Simulation summary

According to optB88-vdW//rev-vdW-DF2, the surface reaction MoO₂Br₂_ad → MoOBr₂_ad + O_ad on Si-terminated MoSi₂(112) (tetragonal phase) in the presence of 5.6 coadsorbed I per nm² (1.24 nm² surface supercell) (remark: the same calculation in rev-vdW-DF2 missed its lab check on clean surfaces' barriers; the surface itself rearranges; the layer rearranges into a higher form than its reference, and a lower one may exist; the barrier may be too high, as the path starts above the reactants' lowest state; the search may have missed a lower arrangement of the layer) has an E_TS − E_IS, with the adsorbed reactant as initial state of 1.38 eV.
At the ωB97M-V//ωB97X-D3(BJ) level, gas-phase Nb(N(CH₃)₂)5 + N₂H₄ → Nb(N(CH₃)₂)4(NH₂NH) + HN(CH₃)₂ (remark: this method missed its lab check on transition metals' reaction enthalpies) shows a molar reaction enthalpy Δ_rH at T = 298 K of -20.2 kJ mol⁻¹, a ΔG_rxn (100 °C, 1 bar) of -24.4 kJ mol⁻¹, a ΔG_rxn (200 °C, 1 bar) of -25.2 kJ mol⁻¹, a ΔG_rxn (300 °C, 1 bar) of -25.9 kJ mol⁻¹ and a ΔG_rxn (400 °C, 1 bar) of -26.6 kJ mol⁻¹.
Measurements on Ni (Fm-3m) find a mean surface energy of 1.9 J/m² (at high temperature, weighted wire creep). At the LDA on rescaled PBEsol geometries level, the Ni(301) surface (Fm3̄m) (miscut from (100), without reconstruction) (remark: not checked against measurements) shows a γ_surf of 3.08 J/m².
At the r²SCAN level, an O atom (neighbours Ga at 1.83 Å (which has 4 O), Zn at 1.95 Å (4 O), Zn at 1.96 Å (4 O); 3.17 Å from the defect) at an O vacancy holding one H (charge -1; as H on metal; the missing O was bonded to 2 Ga and 1 Zn; nearest metals Ga at 1.8 Å, Ga at 1.8 Å, Zn at 2.4 Å, Zn at 3.0 Å and Zn at 3.3 Å) in Ga-Zn-O in the amorphous phase (Ga:Zn at. ratio 1:1) (remark: such values missed their lab check; a learned potential made the glass; metals trap two of the electrons; the sign means little, as η is near 1) shows a nuclear quadrupole coupling constant C_Q of ¹⁷O of -2.35 MHz and an asymmetry η_Q of the quadrupole coupling tensor of 0.93.
According to r2SCAN on HSE06 geometries, C on O's site next to Si on Hf's site in HfZrO4 (Pc) (polar orthorhombic phase, Hf and Zr in alternate (001) planes, charge -1, spin 1/2, on the O site with 2 Hf and 2 Zr at a mean 2.19 Å, about C1 symmetry, nucleus: C with 1 Si at 1.87 Å, 2 Zr at 2.33 to 2.44 Å and 1 Hf at 2.35 Å, part of the defect and with the most spin) (remark: this charge is never the stable one; in a test radical the isotropic part was over 25% off the all-electron value) has an A_iso(¹³C) of 114 MHz and an anisotropic ¹³C HFC A_aniso (A∥ = A_iso + 2A_aniso) of 61.5 MHz.
At the r2SCAN on HSE06 geometries level, a complex of Nb replacing Zr and the F interstitial (Nb(Zr)–Fᵢ) in baddeleyite (O₂Zr) (charge -1, spin 1/2, about C1 symmetry, nucleus: Zr with 7 O at 2.04 to 2.30 Å, 3.8 Å from the atom with the most spin) (remark: hardly checked against measurements for such a metal; the isotropic part lacks core polarization; in a test radical the isotropic part was over 25% off the all-electron value) shows a ⁹¹Zr anisotropic hyperfine coupling constant b (A∥ = a + 2b) of -0.98 MHz.
At the HSE level, N vacancy near the amorphous Al₂O₃/amorphous Si₃N₄ interface (at a depth of 1.8 Å in amorphous Si₃N₄ from interface 2, 3-fold coordinated by Si) (remark: one site in one model; a metastable level; the glass itself may hold the carrier; this method missed its lab check) shows a Fermi level above the amorphous Si₃N₄ VBM at which charge states +2 and +1 have equal formation energy of 0.49 eV, a thermodynamic transition level (+2/+1), energy below the conduction band minimum of amorphous Si₃N₄ of 3.95 eV, a Fermi level above the amorphous Al₂O₃ VBM at which charge states +2 and +1 have equal formation energy of 2.63 eV and a thermodynamic transition level (+2/+1), energy below the conduction band minimum of amorphous Al₂O₃ of 2.81 eV.
At the DD-PBE0 on HSE06 geometries level, a complex of Cl replacing C and vanadium replacing Si in 4H-CSi (P6₃mc) (4H polytype, charge -1, spin 3/2, on the hexagonal site of C and the hexagonal site of Si, about Cs symmetry, nucleus: Si with 4 C at 1.85 to 1.90 Å, 2.78 Å from the atom with the most spin, mean of 2 alike) shows a net spin within the atom's Voronoi cell of 0.067 electrons.
According to r2SCAN ΔSCF on r2SCAN+rVV10 geometries, an N atom (bonded to H and 2 C, and to Cu of the surface) of intact adsorbed HNEt2 on clean Cu(111) surface (surface concentration Γ = 1.14 nm⁻²) (remark: not checked against measurements) has a core-level N 1s binding-energy shift (relative to N bonded to H and 2 C in gaseous HNEt2, after adding the adsorbate-free surface's work function) of -0.05 eV, an initial-state part of the N 1s shift (relative to N bonded to H and 2 C in gaseous HNEt2, after adding the adsorbate-free surface's work function) of 2.66 eV and a final-state (screening) part of the N 1s shift (relative to N bonded to H and 2 C in gaseous HNEt2, after adding the adsorbate-free surface's work function) of -2.71 eV.
At the PBEsol molecular dynamics level, one impact of a neutral 15 eV Ar atom on initially bare Si(100), with buckled dimers (p(2×2)), after adding 13.5 F per nm² (incident along the normal, aimed at a point 0.1 Å from the highest atom, which is F, on a line that passes 0.10 Å from F 1.0 Å above the top and 1.01 Å from Si 0.2 Å below the top, slab at 0 K) (remark: not checked against measurements; one trajectory, not a mean) shows a kinetic energy of the scattered Ar of 0.74 eV and an E_f/E_i of the scattered Ar of 4.9 %.
According to HISS, F replacing O (F(O)) in θ-Al₂O₃ (O sublattice position coordinated by 3 Al atoms, mean separation 1.79 Å, total spin magnetization 1 μB (charge state 0), 0 μB (charge state -1), metastable state of the -1 defect) (remark: one charge is never the lowest (negative U); this method missed its lab check) has a transition level ε(0/−1) measured from the VBM of 6.70 eV and a transition level ε(0/−1) measured down from the CBM of 1.14 eV.
According to RPBE on r2SCAN geometries, a struck Al lattice atom in AlN (P6₃mc) (wurtzite (B4), 4-fold coordinated by N, 192-atom box at 0 K, initial momentum tilted about 3° from [101̄0] and 59° from the bond vector toward a neighbor, with the N atom 3.6 Å ahead lying 0.5 Å off the recoil axis, one simulation with 97.2 eV transferred to the struck atom) (remark: not checked against measurements) has a trajectory's peak potential energy above that of the defect-free crystal of 65.78 eV.
According to harmonic transition-state theory on r2SCAN+rVV10//rev-vdW-DF2, the reaction cyclo[CH2CH2CH2CH2CH2CH2CHCH]* → cyclo[CH2CH2CH2CHCH2CH2CHCH]* + H* on Pt(111) (remark: the same calculation in rev-vdW-DF2 missed its lab check on barriers) has a log10(k_1/s⁻¹), forward step, T = 200 °C of 4.9, a log10(k_1/s⁻¹), forward step, T = 300 °C of 6.1, a log10(k_1/s⁻¹), forward step, T = 400 °C of 7.0, a log10 of the reverse rate constant in s⁻¹ at 300 °C, per site at unit coverages of 3.8 and a common logarithm of the reaction probability per molecule striking the surface from the gas at 300 °C of 0.0.
According to HSE06 (partly with r2SCAN force constants) + T-matrix and Boltzmann transport, Cd replacing Si (Cd(Si)) in zinc-blende Ge₀.₅Si₀.₅ (F4̄3m) (ordered approximant, net defect charge -2 e, 1×10²⁶ defects/m³, e-ph scattering omitted) (remark: the same calculation in r2SCAN missed its lab check on dopants that give free carriers; the real, disordered material conducts heat much less well) has a relative lowering of the 300 K lattice thermal conductivity of 68 % and an increase in inverse thermal conductivity at room temperature of 16 m K/kW.
According to DFT-LDA, a bilayer of ZrSSe (S-Zr-Se from the bottom) on GaSe sliding from AbbA BcA to AbbA CaB stacking (stacking listed bottom to top, anions in uppercase, layers strained to a common in-plane lattice constant) (remark: not checked against measurements) has a peak interlayer shear stress (out of AbbA BcA stacking) of 399 MPa.
According to HSE, H_i in a-In-Ga-O (In:Ga = 3:1) (mean over 3 sites with 1 In and 1 Ga nearby) (remark: a learned potential made the glass; probably too shallow; leaves out levels buried in the valence band; some of its traps are shallow in r2SCAN, and may ionise in a larger cell) has a filled Kohn-Sham defect level of H relative to the conduction band minimum (CBM) in the -1 charge state of -1.66 eV.
According to binary-encounter-Bethe (BEB) theory on G0W0 levels//ωB97X-D3(BJ), gaseous SeEtCl (name: chloro(ethyl)selenium) (remark: not checked against measurements) has a k_ion (Maxwellian electrons, k_BT = 2 eV) of 5e-16 m³/s, a k_ion (Maxwellian electrons, k_BT = 3 eV) of 3.6e-15 m³/s, a k_ion (Maxwellian electrons, k_BT = 5 eV) of 2.2e-14 m³/s and a k_ion (Maxwellian electrons, k_BT = 10 eV) of 1.1e-13 m³/s.
At the ωB97M-V/C-PCM//B3LYP-D4 level, the aqueous cleavage of the Ge-N bond of GeF3-NHGe(OH)3 (a cluster model of the oxidised surface of a nitride of Ge) by HF2⁻ (3 further explicit waters, etchant at 1 mol/L, associative path) (remark: this method missed its lab check) shows a Gibbs energy change ΔG for forming the prereaction complex from the separated reactants at 25 °C of 14.7 kJ mol⁻¹, an activation free energy from the separated reactants to the first transition state (Ge–O bond formation) at 25 °C of 12.0 kJ mol⁻¹, a G_rel of the 1st intermediate (adduct, T = 25 °C, referenced to separated reactants) of -28.4 kJ mol⁻¹, a Gibbs free energy of the second intermediate (adduct) relative to the separated reactants at 25 °C of -22.9 kJ mol⁻¹, a free energy at 25 °C of the third activated complex (2 hydrogen transfers) with the separated reactants taken as zero of -17.4 kJ mol⁻¹ and a Gibbs free energy of the third intermediate (adduct) relative to the separated reactants at 25 °C of -30.0 kJ mol⁻¹.
According to B3LYP-D4/C-PCM, the first intermediate in the aqueous cleavage of the Si-O bond of Si(CH3)(OH)2-OSi(OH)3 (a cluster model of a low-k organosilicate) by H3PO4 with H3O⁺ (3 further explicit waters, etchant at 1 mol/L, its parts already together, associative path; at this point: adduct) has a Si–O_LG distance (LG: leaving group) of 1.646 Å.
At the r2SCAN on r2SCAN+rVV10 geometries level, a Ga atom (bonded to 3 C, and to N of the surface) of intact adsorbed GaMe3 on pristine GaN(101̄0) (surface concentration Γ = 1.01 nm⁻²) (remark: at best metastable, as a reacted form is lower) shows a Bader effective charge of gallium in the ground state of 1.32 e, a final-state Bader charge of Ga, including the core-hole charge of 1.58 e and a Bader electrons gained by the adsorbate upon core-hole creation (overestimates the charge transfer) of 0.24.
According to r²SCAN, an In atom (neighbours O at 2.05, 2.12, 2.16, 2.18 and 2.20 Å; nearest metal In at 3.17 Å; 2.13 Å from the defect) at an O vacancy (charge +2; the missing O was bonded to 4 In; nearest metals In at 2.1 Å, In at 2.1 Å, In at 2.6 Å, In at 3.0 Å and In at 3.5 Å) in amorphous In₂O₃ (a-In₂O₃) (remark: not checked against measurements; a learned potential made the glass; without the cell's charged background, about 0.2 eV higher per unit of positive charge; with the core hole its sign may differ) has an initial-state In 1s binding energy relative to the average for indium in the defect-free film of 0.22 eV and an In 1s binding energy shift in the initial-state approximation, relative to the same atom without the defect of 0.43 eV.
According to binary-encounter-Bethe (BEB) theory on G0W0 levels//ωB97X-D3(BJ), gaseous RhHCl2 (name: dichlorohydridorhodium) (remark: not checked against measurements; a ground state's spin is unsure) has a total electron impact ionisation cross-section at 100 eV of 12.4 Å², a total electron impact ionisation cross-section at 200 eV of 9.90 Å², a total electron impact ionisation cross-section at 500 eV of 5.84 Å² and a total electron impact ionisation cross-section at 1000 eV of 3.55 Å².
At the r2SCAN+rVV10 on rev-vdW-DF2 geometries level, an ordered monolayer of the thiol C6H5F9S (R-SH → RS* + ½ H2, R = 1H,1H,2H,2H-perfluorohexyl) on bare Al(111) surface (1-molecule cell, 2.9 molecules/nm²) (remark: not checked against measurements; a thicker slab binds a little more weakly) shows a SAM formation energy per molecule vs the unfunctionalized surface and gas-phase precursor (negative if exothermic) of -1.59 eV.
At the ωB97M-V/SMD//B3LYP-D4 level, the oxidation of the Si-C bond of the cluster SiF₃-CH₂SiH₃, modelling SiC or SiCO, by aqueous CH₃COOOH (3 extra explicit H2O, [etchant] = 1 M, multistep oxidation pathway) (remark: this method missed its lab check; probably too high, as this functional overestimates saddles with a long O-O bond) shows a maximum Gibbs energy rise from the reactants or any minimum to a later transition state at 25 °C of 127.6 kJ mol⁻¹, a log₁₀(k_TST/s⁻¹) per bond (25 °C, [etchant] = 1 M) of -9.6 and a log_10 of the per-bond second-order Eyring rate constant (M⁻¹ s⁻¹) at 25 °C in the dilute limit of -9.6.